PBEsol gives B2 ScRu (+1.5% uniaxial strain along [110]) a computed band gap of 0.0 eV.
PBE gives ScAl4BN6 (space group P3m1) (at 3 GPa) a computed band gap of 2.4 eV.